vdW-DF-cx predicts that SrAg2S2 (I41/amd) (remark: doubtful: it includes the strain energy of another functional's geometry) has a formation enthalpy of -1.1 eV atom⁻¹.
PBEsol gives tetragonal intermetallic Mn3Co3Ni (I4mm) (remark: not the ground state) a formation enthalpy of 0.0 eV atom⁻¹.